- hexagonal La2O3(0001) hydroxylated to 10.0 OH groups/nm², Cl atom (bonded to La of the surface; accepting 3 H bonds from O) of reacted Cl2 (split into 2 × Cl (on La)), coverage = 0.83/nm2: r2SCAN on r2SCAN+rVV10 geometries (remark: one of several forms of this termination; the surface is metastable, as it has a lower form; other products may be lower; a little less sure, as it converged slowly) Cl Bader charge (core-hole state, incl. hole charge) 0.02 e, adsorbate's uptake of Bader electrons in response to core ionisation (overstates the charge transfer) 0.19
- bare Ta(110), Cl atom (bonded to 3 Ta of the surface) of the adsorbed product of the step TaCl5 → TaCl4* + Cl*, coverage 0.81 per nm²: r2SCAN on r2SCAN+rVV10 geometries (remark: the product may have lower forms) ground-state Bader charge of Cl -0.72 e, Cl Bader charge (core-hole state, incl. hole charge) -0.17 e, adsorbate's uptake of Bader electrons in response to core ionisation (overstates the charge transfer) 0.50
- (101)-oriented α-cristobalite SiO2 with a single-silanol surface concentration of 4.9 × 10¹⁴ cm⁻², Cl atom (bonded to Mo; accepting an H bond from O; one of 4 alike) of intact adsorbed MoCl5, coverage = 0.61/nm2: r2SCAN on r2SCAN+rVV10 geometries ground-state Bader charge of Cl -0.45 e, Cl Bader charge (core-hole state, incl. hole charge) 0.09 e, adsorbate's uptake of Bader electrons in response to core ionisation (overstates the charge transfer) 0.10, full span of initial-state Cl 2p3/2 XPS shifts within the set of like atoms (highest − lowest) 0.44 eV
- OH-terminated m-ZrO2(-111) (4.5 bridging OH nm⁻²), Cl atom (in ClP; bonded to P; accepting an H bond from O) of reacted PCl3 (split into ClP (on O) and 2 × Cl (on Zr)), coverage = 0.75/nm2: r2SCAN on r2SCAN+rVV10 geometries (remark: other products may be lower) ground-state Bader charge of Cl -0.56 e, Cl Bader charge (core-hole state, incl. hole charge) 0.08 e, adsorbate's uptake of Bader electrons in response to core ionisation (overstates the charge transfer) 0.23
- adsorbate-free Rh(111), Cl atom (in Cl4Ta; bonded to Ta, and to Rh of the surface; one of 3 alike) of the adsorbed product of the step TaCl5 → TaCl4* + Cl*, coverage = 1.01/nm2: r2SCAN on r2SCAN+rVV10 geometries (remark: the product may have lower forms) ground-state Bader charge of Cl -0.52 e, Cl Bader charge (core-hole state, incl. hole charge) -0.02 e, adsorbate's uptake of Bader electrons in response to core ionisation (overstates the charge transfer) 0.68, full span of initial-state Cl 2p3/2 XPS shifts within the set of like atoms (highest − lowest) 0.14 eV
- AlN(10-10) with one NH2 adsorbed at each top-layer Al site and one H at each top-layer N site, Cl atom (bonded to B) of intact adsorbed BCl3, coverage = 1.08/nm2: r2SCAN on r2SCAN+rVV10 geometries ground-state Bader charge of Cl -0.72 e, Cl Bader charge (core-hole state, incl. hole charge) 0.05 e, adsorbate's uptake of Bader electrons in response to core ionisation (overstates the charge transfer) 0.12
- adsorbate-free Cu(100), Cl atom (in Cl5Si2; bonded to Si; Cl-Si 2.08 Å) of reacted Si2Cl6 (split into Cl5Si2 (on Cu) and Cl (on Cu)), coverage = 0.99/nm2: r2SCAN on r2SCAN+rVV10 geometries (remark: other products may be lower) ground-state Bader charge of Cl -0.74 e, Cl Bader charge (core-hole state, incl. hole charge) -0.08 e, adsorbate's uptake of Bader electrons in response to core ionisation (overstates the charge transfer) 0.54
- Si(100)-(2×1), with one OH and one H on each dimer, and every OH on the same side of the row, Cl atom (bonded to Si of the surface) of reacted SnCl4 (split into Cl3Sn (on Si) and Cl (on Si)), coverage 0.85 per nm²: r2SCAN on r2SCAN+rVV10 geometries (remark: the surface is metastable, as it has a lower form; other products may be lower) ground-state Bader charge of Cl -0.76 e, Cl Bader charge (core-hole state, incl. hole charge) -0.02 e, adsorbate's uptake of Bader electrons in response to core ionisation (overstates the charge transfer) 0.16